Simulation summary

At the r²SCAN+rVV10 level, a surface Ir atom (bonded to 9 Ir, and to N of the adsorbate; 1.1 Å below the adsorbate-free surface's top heavy atom) beside intact adsorbed SiH3(NMe2) on p(2×2)-O/Ir(111) (0.25 ML, fcc hollow) (coverage = 0.98/nm2) (remark: at best metastable, as a reacted form is lower) shows a shortest Ir-Ir bond distance of 2.72 angstrom, a longest Ir–Ir bond length of 2.83 angstrom and an Ir(surface)-N(adsorbate) bond distance of 2.28 angstrom.